rutile TiO₂ with 1 Ti replaced by Al and 1 interstitial hydrogen in a supercell of 8 formula units (lowest arrangement found, (110) film clamped to the lattice of IrO2, space group P1, the ideal rutile cell's axes a ≤ b, single domain at 0 K and fixed strain) was studied in GGA-PBEsol (remark: the same calculation in r2SCAN+rVV10 missed its lab check; the cell is polar, so this may be a frozen ferroelectric's response; undoped rutile TiO2 comes out much too soft), where its min. principal dielectric constant (static) equals 41.7, its intermediate principal value of the static permittivity tensor equals 65.9 and its largest principal static dielectric constant equals 83.3.
Within rev-vdW-DF2, CN adsorbed on Ir(211) (1.09 nm² cell) (remark: the surface itself rearranges; may be far too high, as forms that rebuild the surface were set aside) is found to have an eΦ at an adsorbate coverage of 16.4 per nm² of 9.55 eV and a mean net charge per adsorbate from Bader analysis, coverage 16.4 per nm² of -0.33 e.
one Rh atom on free-standing monolayer 1T-ZrS2 with two S vacancies, one in each face and as close as they can be was studied in HSE06+rVV10 on r2SCAN+rVV10 geometries (remark: the same calculation in r2SCAN+rVV10 missed its lab check; the empty opening is metastable), where its depth of the deepest binding site below the free-atom energy (positive if bound) equals 5.70 eV, its energy at the penetration transition state, referenced to the free atom equals -4.47 eV, its ΔE_min (ref. adatom on pristine sheet) equals -1.48 eV and its ΔETS for passing through the sheet (ref. adatom on pristine sheet) equals -0.26 eV.
One impact of a neutral 25 eV Ar atom on 1L-MoS₂ (incident along the normal, on a line that passes 1.44 Å from S at the top and 1.89 Å from S at the top, slab at 0 K, at the moment of the greatest force on the projectile) was studied in HSE06 on r2SCAN geometries (remark: not checked against measurements; one trajectory, not a mean), where its E_pot − E_pot(slab at rest, projectile at ∞) equals 10.15 eV.
the gas-phase reaction HfI4 + Si(NH2)4 → Hf(NHSi(NH2)3)I3 + HI (second reactant: a molecular model of an amino group; surface modeled: silicon nitride) was studied in r2SCAN-D4//ωB97X-D3(BJ) (remark: not checked against measurements; another of the model's groups binds in the highest saddle, which may lie too low), where its ΔH‡ (298 K, singlet path, vs. separated reactants) equals -7.5 kJ/mol.
Within HSE06 ΔSCF on r2SCAN+rVV10 geometries, an N atom (in a molecule with no bond to the surface; bonded to H, C and Si; accepting an H bond from O) of intact adsorbed SiH2(NHtBu)2 on amorphous SiO2 with 4.1 OH per nm² (coverage 0.69 per nm²) (remark: not checked against measurements; one small patch, and a learned potential made the glass; the surface is metastable, as it has a lower form) is found to have a core-level N 1s binding-energy shift (relative to N bonded to H, C and Si in gaseous SiH2(NHtBu)2) of 0.43 eV.
S at a substitutional site in fcc metallic rhodium was studied in GGA-PBEsol (remark: this method missed its lab check), where its ΔEf at a hydrostatic volume change ΔV/V0 = -1.5% equals 35 meV, its ΔEf at a hydrostatic volume change ΔV/V0 = +1.5% equals -45 meV, its ΔEf at -2% biaxial strain in the (111) plane, lowest-energy defect orientation equals -14 meV, its ΔEf at +2% biaxial strain in the (111) plane, lowest-energy defect orientation equals -163 meV, its ΔE_form (-1% strain, uniaxial stress ∥ [100], most stable orientation) equals -4 meV and its ΔE_form (+1% strain, uniaxial stress ∥ [100], most stable orientation) equals -36 meV.
Bi on Ga's site in GaAl7N8 [Cm] (an ordered alloy) was studied in r2SCAN with HSE06 band edges (remark: a charge may not be stable), where its minimum stable charge q_min equals -2 e.
An O atom (bonded to 3 Ga; 1.74 Å from the defect) at interstitial H (charge -1; as a hydroxyl; nearest metals Ga at 2.4 Å, In at 2.6 Å, In at 2.7 Å, Ga at 2.7 Å and Ga at 2.9 Å) in amorphous InGaZnO₄ with a low mass density of 5.53 g cm⁻³ was studied in HSE06 on r2SCAN geometries (remark: such values missed their lab check; a learned potential made the glass; metals trap two of the electrons, and in HSE06 such forms are almost never as stable as charge +1; the sign means little, as η is near 1), where its ¹⁷O quadrupole coupling constant (C_Q) equals -4.71 MHz.
Y at a substitutional site in diamond-cubic germanium (charge +1, Y relaxed off the site, no free-carrier scattering, 1e20 defects/cm³) was studied in r2SCAN + T-matrix and Boltzmann transport (remark: this method missed its lab check on dopants that give free carriers; rough, as an atom is too loosely held to be harmonic; sensitive to a small gap between the defect's levels), where its kL (T = 200 K) equals 28.1 W/(m K), its kL (T = 400 K) equals 18.3 W/(m K) and its kL (T = 600 K) equals 13.9 W/(m K).
Within ωB97M-V/SMD//B3LYP-D4, intermediate 1 in the scission of the Sn-O bond of SnO₂ (cluster model Sn(OH)₃-OSn(OH)₃) by HF in an aqueous medium (no further explicit waters, etchant at 1 mol/L, a path on which the metal first binds the new group; at this point: with the bond whole and a new group other than water on the metal) is found to have a WBI of the Sn–O bond to the leaving group of 0.66, a q_IAO(central Sn) of 2.04 e, an IAO charge on the leaving O of -1.03 e and a Sn-F Wiberg bond order (new bond) of 0.47.
The etch step *PtF4 + *F → PtF5(g) (the Pt is an adatom, and takes F from the terrace) on (111) surface of platinum carrying 8.4 F per nm² on the terrace (1.07 nm² cell) was studied in r2SCAN+rVV10 (remark: its electronic state is in doubt), where its ZPE(TS) − ZPE(IS) equals -0.01 eV.
Within ωB97X-D3(BJ), gaseous AlH3(OMe2)⁺ (doublet, cation of: (dimethyl ether)trihydridoaluminium) is found to have a zero-point vibrational energy (ZPVE) of 2.750 eV.
CoCp(CO)2 adsorbed on fluorinated β-Ga2O3(010), with 2.9 terminal F and 8.7 bridging F per nm² (coverage 0.73 per nm², intact) was studied in r2SCAN+rVV10 (remark: the surface is metastable, as it has a lower form; a bond of the surface opens), where its E_def(surface) equals 1.98 eV, its E_def(adsorbate) equals 0.49 eV, its adsorbate-surface interaction energy relative to the deformed fragments equals -4.33 eV and its adsorption energy contribution from nonlocal vdW correlation equals -0.63 eV.
the gas-phase dissociation SiMe2(NCO)⁺ → SiMe(NCO)⁺ + CH3 was studied in ωB97M-V//ωB97X-D3(BJ) (remark: not checked against measurements), where its reaction energy for dissociation at 0 K equals 4.23 eV.
a 7-layer MoSe₂ slab with the stacking sequence AbA-BcB-CaC-AbA-BcB-CaC-AbA (sites lettered from the bottom, anions in capitals) was studied in optB86b-vdW (remark: not checked against measurements), where its absolute VBM position (referenced to the vacuum above) equals -5.266 eV and its conduction-band minimum (CBM) measured from the upper-surface vacuum level equals -4.482 eV.
aqueous-phase [Co(OH)₂(H₂O)₄]+ (octahedral, singlet) was studied in B3LYP-D4/C-PCM with no outer waters, where its bond distance d(O–H) for the H with the most positive atomic charge equals 0.973 Å, its zero-point energy equals 339.6 kJ/mol and its ligancy of Co equals 6.
the gas-phase dissociative ionization e⁻ + Hf(NH2)3(NMe2) → Hf(NH2)2(NMe2)⁺ + NH2 + 2 e⁻ was studied in B2GP-PLYP-D3(BJ)//ωB97X-D3(BJ) (remark: not checked against measurements), where its reaction threshold energy from thermochemistry at 0 K equals 10.13 eV.
Si on the Al site at the 180° domain boundary on the (21-30) plane in wurtzite AlN (an IDB* with a kink every 2½ cells, whose step moves those kinks, at -2% biaxial strain across the polar axis, charge +1, one defect per 81 Å² of wall) was studied in LDA on r2SCAN+rVV10 geometries (remark: not checked against measurements; uncorrected for its images' field, which can attract the wall), where its trapping energy of the defect at the domain wall, positive if attractive equals 0.103 eV and its absolute domain-to-domain energy difference of the defect equals 0.000 eV.
A free-standing (111) nanofilm (thickness 1.86 nm) of Cu (copper) [Fm-3m, cubic] (9 atomic layers, with 9 O atoms/nm² adsorbed in an ordered layer on the top face) was studied in PBEsol on rescaled r2SCAN geometries (remark: not checked against measurements), where its adsorption energy per O atom relative to ½ O₂ (negative = bound, no ZPE) equals -1.13 eV.
Within HSE, Bi on Sn's site in free-standing monolayer 1T-SnSe2 (remark: such sites, shapes and spins missed their lab check) is found to have a M_tot (spin only, q = 0) of 1 Bohr magnetons, a d(Bi–Se) to the nearest neighbour at q = 0 of 2.83 Å, a Bader charge of Bi for the defect in charge state 0 of 1.19 e, a M_tot (spin only, q = -1) of 0.0 Bohr magnetons, a d(Bi–Se) to the nearest neighbour at q = -1 of 2.90 Å and a Bader charge of Bi for the defect in charge state -1 of 1.19 e.
Within rev-vdW-DF2, a monolayer of PtSe₂ stacked on an identically oriented HfS₂ monolayer in the AbC BcA arrangement (sites lettered from the bottom, anions in capitals, strained to a common lattice) (remark: not checked against measurements; sensitive to the choice of valence shells) is found to have a relative stacking energy (AbC AbC taken as zero) of 17.69 meV per unit cell and an interlayer separation measured between the facing planes of atoms of 3.081 Å.
the elementary step SiH₂F* → SiHF* + H* on the Si-terminated (011) surface of MnP-type RhSi (axes b < a < c) was studied in optB88-vdW//rev-vdW-DF2 (remark: not checked against measurements), where its energy of reaction with all species adsorbed separately equals -0.22 eV.
The etch step (*Si)3Si• + BCl3(g) → (*Si)3SiCl + BCl2(g) (the dangling bond taking Cl from BCl3) on mono-F-terminated Si(111), one F per top-layer Si (1.15 nm² cell) was studied in HSE06-D3(BJ)//r2SCAN+rVV10 with a CCSD(T) cluster correction (remark: not checked against measurements), where its energy of adsorption before the reaction step (negative if bound) equals -0.31 eV, its ΔE (separated reactants → separated products) equals 0.92 eV, its E(adsorbed products) − E(separated reactants) equals 0.72 eV and its reaction energy of the product desorption step equals 0.20 eV.